{"formula": "RbTlCl2", "sg": "Fd-3m", "xc": "r2SCAN meta-GGA", "formation energy [eV per atom]": -1.70}
{"formula": "Br1 Cs1 I2 Rb2", "sg": "I4/mmm, no. 139", "xc": "r2SCAN+rVV10", "formation energy [eV per atom]": -1.81}
{"formula": "Ag1 Cl6 Cs2 Mo1", "sg": "R3, no. 146", "xc": "r2SCAN+U+rVV10", "formation energy [eV per atom]": -1.62}
{"formula": "Au1 Rb5 Sn4", "sg": "P-1, no. 2", "xc": "r2SCAN meta-GGA", "formation energy [eV per atom]": -0.34}
{"formula": "ThSi2", "sg": "P6/mmm", "xc": "r2SCAN meta-GGA", "formation energy [eV per atom]": -0.63, "expt.": "formation enthalpy -174.1 kJ/mol (hexagonal, 298 K)"}
{"formula": "Ge1 H2 O4 Sr1", "sg": "Fdd2, no. 43", "xc": "r2SCAN+rVV10", "formation energy [eV per atom]": -2.02}
{"formula": "RhAs2", "sg": "Pa-3", "xc": "r2SCAN meta-GGA", "formation energy [eV per atom]": -0.41}
{"formula": "Hf2InC MAX phase", "xc": "r2SCAN meta-GGA", "formation energy [eV per atom]": -0.82}
{"formula": "Hg2 S2 W1", "sg": "P3m1, no. 156", "xc": "r2SCAN+rVV10", "formation energy [eV per atom]": -0.52}
{"formula": "Co2 N1 V3", "sg": "P4132, no. 213", "xc": "DFT (PBEsol)", "formation energy [eV per atom]": -0.59}
{"formula": "CsV2OSe2", "sg": "P4/mmm", "xc": "r2SCAN+rVV10", "formation energy [eV per atom]": -1.71}
{"formula": "Cu1 La1 S4 Si1", "sg": "Ama2, no. 40", "xc": "r2SCAN meta-GGA", "formation energy [eV per atom]": -1.34}
{"formula": "orthorhombic MgC2O4·2H2O", "xc": "r2SCAN+D3", "formation energy [eV per atom]": -1.47}
{"formula": "KBaMo2O6", "sg": "F-43m", "xc": "PBE+U", "formation energy [eV per atom]": -2.32}
{"formula": "Pd1 Tc3", "sg": "P63/mmc, no. 194", "xc": "r2SCAN meta-GGA", "formation energy [eV per atom]": -0.09}
{"formula": "C2 Ru1 Si3", "sg": "P-4m2, no. 115", "xc": "r2SCAN meta-GGA", "formation energy [eV per atom]": 0.02}